Within revM06, a neutral vacant iridium site (VIr) (site 1 of 3) in Ir$_{2}$K$_{3}$O$_{6}$ (space group No. 148) (cell size N$_{atoms}$ = 44) is found to have a calculated widest gap near the Fermi level of 2.029 eV, a calculated gap between filled and empty levels of 2.029 eV and a net spin moment of the cell of 3 μB.

Within DFT-PBEsol, the (101) surface of TaPd (space group P4/mmm) (11.5 Å film) is found to have a work function of 4.8 eV.

Within DFT-PBEsol, C substituting for B (next to 1 B and 8 Fe) in Fe6B2Ge (space group Immm) (1 in 8) is found to have a density of states within about 0.4 eV of the Fermi level of 0.956 states/eV per atom, a spin polarisation near the Fermi level of -24.55 %, a net spin moment of the cell of 38.12 μB and a largest spin moment on one atom of 1.955 μB.

Within hybrid DFT (HSE06), a thin (010)-oriented layer of Ga$_{4}$PdPtSc$_{2}$ (≈8-Å-thick layer with the outermost Ga substituted by Sn, indices in the ordered crystal's lattice basis) is found to have a work function of 4.1 eV.

A thin (100)-oriented layer of Zn$_{2}$Pd$_{3}$Pt$_{2}$ (ca. 13 Å thick, in the ordered crystal's own setting) was studied in hybrid DFT (HSE06), where its work function equals 4.8 eV.

Sc$_{5}$SiSe$_{2}$S$_{2}$ (space group No. 12) was studied in DFT-PBEsol, where its volume equals 19 Å³/atom.

a (010)-oriented ordered AgGe$_{0.5}$Si$_{0.5}$S$_{2}$ surface (space group No. 31) (12.8 Å thick film) was studied in DFT (LDA), where its electron affinity equals 4.1 eV.

Within optB88-vdW, Pd$_{2}$Ti (space group No. 139) is found to have a density of states within about 0.4 eV of the Fermi level of 0.649 states/eV per atom.

Cu4CrFeSi2Se8 (space group Amm2) was studied in SOGGA11, where its density of states within about 0.4 eV of the Fermi level equals 0.370 states/eV per atom, its spin polarisation near the Fermi level equals 6.60 % and its largest spin moment on one atom equals 3.565 μB.

Within hybrid DFT (HSE06), a (10$\bar{1}$0)-oriented Fe$_{3}$Y$_{2}$Si surface (space group No. 194) (8.8 Å thick film) (remark: doubtful: the result may have an error that comes from the set-up or the analysis) is found to have a largest spin moment on one atom of 2.964 μB.

Niobium on the titanium site (NbTi) (next to 10 Au) in Au$_{5}$Ti$_{3}$ (space group No. 123) (dopant: Nb, 16.7%) was studied in DFT-PBEsol (remark: doubtful: the cell isn't fully relaxed), where its density of states within about 0.4 eV of the Fermi level equals 0.870 states/eV per atom, its spin polarisation near the Fermi level equals 4.31 %, its net spin moment of the cell equals 0.790 μB and its largest spin moment on one atom equals 0.343 μB.

Neutral interstitial carbon ($\mathrm{C_{i}}$) in Si$_{6}$CGe$_{5}$ (space group No. 6) (relative to the pure elements, supercell of 24 atoms) was studied in rev-vdW-DF2, where its defect formation energy equals 0.8 eV.

Within DFT-PBEsol, a neutral vacant silver site (VAg) in BiInAg (space group No. 216) (cell size N$_{atoms}$ = 24) is found to have a density of states within about 0.4 eV of the Fermi level of 0.522 states/eV per atom.

Zinc on the gallium site (ZnGa) in Ga$_{3}$MnBa (space group No. 123) (site fraction 1/18) was studied in DFT (r2SCAN), where its mean distance from the doped site to its 2 nearest neighbours equals 2.491 Å and its change in volume per atom equals 0.175 %.

Mg2Si2P3As (space group C2) was studied in DFT (r2SCAN), where its energy of formation equals -0.5 eV/atom.

A (100) film of RuCuAl4 (about 12 Å thick) was studied in DFT-PBEsol, where its work function equals 4.3 eV.

SnCuSb (space group No. 156) was studied in hybrid DFT (HSE06), where its density of states within about 0.4 eV of the Fermi level equals 0.347 states/eV per atom.

Within hybrid DFT (HSE06), gold on the copper site (AuCu) in CuAg$_{7}$ (space group No. 225) (site fraction 1/4) is found to have a density of states within about 0.4 eV of the Fermi level of 0.226 states/eV per atom.

Within SCAN+rVV10, Mg substituting for Sn in BaNi2SnSb (space group P4/nmm) (25% Mg) is found to have a density of states within about 0.4 eV of the Fermi level of 0.729 states/eV per atom.

Within DFT-PBEsol, ZrCaAs$_{2}$O$_{8}$ (space group No. 12) is found to have a static permittivity of 16.

Within DFT-PBEsol, silver on the ruthenium site (AgRu) in Ga$_{5}$RuY (space group No. 123) (site fraction 1/4) is found to have a density of states within about 0.4 eV of the Fermi level of 0.329 states/eV per atom.

A neutral Hf vacancy in HfVMn4 (space group F-43m) (24-atom cell) was studied in LDA (VWN), where its density of states within about 0.4 eV of the Fermi level equals 1.450 states/eV per atom, its spin polarisation near the Fermi level equals 16.99 %, its net spin moment of the cell equals 8.967 μB and its largest spin moment on one atom equals 1.252 μB.

Within DFT-PBEsol, tetragonal zircon BiVO4 (space group I41/amd) is found to have a shear modulus (Hill average) of 36.96 GPa, a Young's modulus (Hill average) of 100.7 GPa, an elastic constant C11 of 198.7 GPa, an elastic constant C12 of 44.57 GPa, an elastic constant C13 of 89.13 GPa and an elastic constant C33 of 284.9 GPa.

Gallium on the silicon site ($\mathrm{Ga_{Si}}$) (site 3 of 5) in Ni$_{3}$CoVSi$_{7}$ (space group No. 38) (site fraction 1/14) was studied in PET-OMat-S (machine-learned potential), where its substitution energy equals 0.2 eV.